First-principles data

With r²SCAN, we obtain for Cu2ZnSnSe4 (I-42m) (+1.5% biaxial strain in the (100) plane, other dimensions held) a ΔE vs. the undeformed cell of 4.370 meV per atom and a half-trace of the in-plane stress tensor (compression negative) of 1.949 GPa.
Calculations on TlBiSeTe (R3m) (-1% biaxial strain in the (0001) plane) with PET-MAD-S 1.6 (machine-learned potential) yield a ΔE vs. the undeformed cell of 0.903 meV per atom and a half-trace of the in-plane stress tensor (compression negative) of -0.451 GPa.
With GGA-PBEsol, we obtain for Pb2SSe (P4/mmm) (-1% uniaxial strain along [001]) a ΔE vs. the undeformed cell of 1.268 meV per atom and a uniaxial tensile stress (negative in compression) of -1.483 GPa.
Calculations on PbCd4S4Se (I-4m2) (-3% biaxial strain in the (100) plane) with LDA yield a ΔE vs. the undeformed cell of 11.80 meV per atom and a half-trace of the in-plane stress tensor (compression negative) of -2.218 GPa.
With MACE-MPA-0 (machine-learned potential), we obtain for Cu2FeSnS4 (Fmm2) (+3.38% shear strain between [010] and [100]) a ΔE vs. the undeformed cell of 1.002 meV per atom and a σ_shear of 0.472 GPa.
Calculations on Ce3ZrO8 (C2/c) (+2.4% biaxial strain in the (010) plane) with PET-OMat-S (machine-learned potential) yield a ΔE vs. the undeformed cell of 14.72 meV per atom and a half-trace of the in-plane stress tensor (compression negative) of 6.933 GPa.
With MACE-MPA-0 (machine-learned potential), we obtain for InGa2ScN4 (P-42m) (+2% uniaxial strain along [100]) a ΔE vs. the undeformed cell of 1.501 meV per atom and a uniaxial tensile stress (negative in compression) of 1.850 GPa.
Calculations on a 2D slab of CuI (-1.5% uniaxial strain in its plane, at right angles to a shortest lattice vector) with PET-OMat-S (machine-learned potential) yield a ΔE vs. the undeformed cell of 0.995 meV per atom and a uniaxial membrane stress (negative in compression) of -0.506 N/m.
With PET-MAD-S 1.6 (machine-learned potential), we obtain for ZrTi2VC4 (Pmmm) (-3.6% biaxial strain in the (001) plane, other dimensions held) a ΔE vs. the undeformed cell of 56.09 meV per atom and a half-trace of the in-plane stress tensor (compression negative) of -25.51 GPa.
With PET-OMat-S (machine-learned potential), we obtain for InAu3O2 (Pmma) (+2.25% uniaxial strain along [001], other dimensions held) a ΔE vs. the undeformed cell of 2.184 meV per atom and a uniaxial tensile stress (negative in compression) of 1.526 GPa.
With PET-MAD-S 1.6 (machine-learned potential), we obtain for Ti3NiSi4 (Pm) (+0.75% biaxial strain in the (001) plane) a ΔE vs. the undeformed cell of 1.129 meV per atom and a half-trace of the in-plane stress tensor (compression negative) of 1.618 GPa.
Calculations on SnSi3CGe3 (Cm) (+2.4% uniaxial strain along [001]) with PET-MAD-S 1.6 (machine-learned potential) yield a ΔE vs. the undeformed cell of 5.126 meV per atom and a uniaxial tensile stress (negative in compression) of 3.438 GPa.
Calculations on Ge3Sn (C2/m) (+3% shear strain between [001] and [010]) with GFN1-xTB (tight binding) yield a ΔE vs. the undeformed cell of 2.098 meV per atom and a σ_shear of 0.795 GPa.
Calculations on Ge3Si7 (Imm2) (-1.6% biaxial strain in the (001) plane) with GFN1-xTB (tight binding) yield a ΔE vs. the undeformed cell of 4.630 meV per atom and a half-trace of the in-plane stress tensor (compression negative) of -2.083 GPa.
Calculations on Ga2PAs (P-4m2) (+0.75% shear strain between [110] and [001]) with GGA-PBE yield a ΔE vs. the undeformed cell of 0.226 meV per atom and a σ_shear of 0.429 GPa.
With CHGNet 0.3.0 (machine-learned potential), we obtain for Hf4CN3 (C2/m) (+3% biaxial strain in the (001) plane, other dimensions held) a ΔE vs. the undeformed cell of 33.15 meV per atom and a half-trace of the in-plane stress tensor (compression negative) of 13.57 GPa.
Calculations on Hf2CN (P4/mmm) (-2.4% biaxial strain in the (001) plane, other dimensions held) with PET-MAD-S 1.6 (machine-learned potential) yield a ΔE vs. the undeformed cell of 29.27 meV per atom and a half-trace of the in-plane stress tensor (compression negative) of -18.05 GPa.
Calculations on ZnV2O6 (C2) (+0.75% biaxial strain in the (001) plane) with GGA-PBE (remark: doubtful: it includes the strain energy of another functional's geometry) yield a ΔE vs. the undeformed cell of -1.614 meV per atom.
With GGA-PBEsol, we obtain for CaZnO2 (P-4m2) (+1.5% biaxial strain in the (001) plane) a ΔE vs. the undeformed cell of 3.118 meV per atom and a half-trace of the in-plane stress tensor (compression negative) of 2.824 GPa.
Calculations on Ta2N2PCl (Pc) (-1% biaxial strain in the (010) plane) with PET-MAD-S 1.6 (machine-learned potential) yield a ΔE vs. the undeformed cell of 2.565 meV per atom and a half-trace of the in-plane stress tensor (compression negative) of -2.961 GPa.
Calculations on NiFe (C2/m) (+1.5% uniaxial strain along [010]) with MEAM (force field) yield a ΔE vs. the undeformed cell of 1.768 meV per atom and a uniaxial tensile stress (negative in compression) of 3.203 GPa.
Calculations on In8Te2Se3S3 (P3m1) (+1.6% uniaxial strain along [1-100]) with PET-MAD-S 1.6+D3(BJ) (machine-learned potential) yield a ΔE vs. the undeformed cell of 1.293 meV per atom and a uniaxial tensile stress (negative in compression) of 0.877 GPa.
With SevenNet-0 (machine-learned potential), we obtain for Hf5AlSiC3 (R3m) (+2% biaxial strain in the (0001) plane) a ΔE vs. the undeformed cell of 8.939 meV per atom and a half-trace of the in-plane stress tensor (compression negative) of 4.554 GPa.
With GGA-PBEsol, we obtain for Rb4PtPdC4 (P-3m1) (-1.5% biaxial strain in the (0001) plane) a ΔE vs. the undeformed cell of 2.220 meV per atom and a half-trace of the in-plane stress tensor (compression negative) of -0.891 GPa.